Simulation summary

| formula | system | functional | remark | result |
|---|---|---|---|---|
| amorphous SiCN:H with a hydrogen content of 39 at.% (simulation cell Si₃₆N₂₂C₂₈H₅₄) | reaction Si-C + NH3 → Si-NH2 + H-C of one molecule with one Si-C bond, at one 1.89 Å bond picked for a low product, with the attacked Si bonded to 1 H, 1 N and 2 C, and the leaving C to 1 H and 3 Si at angles of 90°, 110° and 146° to the bond, at the transition state | r²SCAN+rVV10 | the glass is a bond-switching model | attacked-Si Bader charge 2.82 e; partial charge (Bader) on the leaving C -1.93 e; Bader charge q of the N from the incoming molecule -1.41 e; q_Bader(transferred H) 0.49 e |
| organosilicate glass (SiCOH) with two methyl groups to three Si (modelled as Si27C18O45H54) | reaction Si-O + CH3OH → Si-OCH3 + H-O of one molecule with one Si-O bond, at one 1.63 Å bond picked for a low transition state, with the attacked Si bonded to 4 O, and the leaving O to 2 Si at an angle of 134° to the bond, in the product | r²SCAN+rVV10 | the glass is a bond-switching model | attacked-Si Bader charge 3.26 e; partial charge (Bader) on the leaving O -1.50 e; Bader charge q of the O from the incoming molecule -1.39 e; q_Bader(transferred H) 0.67 e |